formula; space group; method; formation energy from the elements [eV/atom]; experiment
C15 Al₂Y; -; HSE06 hybrid DFT; -0.6; formation enthalpy -151 kJ/mol (298 K)
SnTi₂C MAX phase; -; revPBE+D3; -0.8; -
γ-CuBr; -; DFT (PBE); -0.2; formation enthalpy -25.1 kcal/mol, or -0.544 eV/atom (sphalerite, 298 K)
tetragonal AuCsI₃ perovskite; I4/mmm; DFT (PBEsol); -0.7; -
wolframite-type WMgO₄; P2/c; B3LYP; -2.7; formation enthalpy -345.2 kcal/mol (298 K)
RbPb2Br5; I4/mcm; vdW-DF2; -1.2; -
AlTi4N3; P63/mmc; OFR2; -1.6; -
wurtzite MgTe; P63mc; B3LYP; -1.2; formation enthalpy -209.3 kJ/mol (wurtzite, 298 K)
IrNa₂O₃; C2/m; r2SCAN+D4; -1.4; -
kagome metal Bi₅Ti₃Cs; -; HSE06+D3; -0.4; -
NaFeO2; Pna21; DFT (PBE); -1.5; formation enthalpy -698.3 kJ/mol (orthorhombic, 298 K)
Co₂B; I4/mcm; r2SCAN+rVV10; -0.2; -